Calculations on Ta diffusion along the (11-21)[1-100] symmetric tilt grain boundary in hcp Ru with PBEsol (remark: the same calculation in r2SCAN missed its lab check) yield an energy change on segregation from the lowest-energy site in bulk Ru (negative if energetically favourable) of -0.34 eV.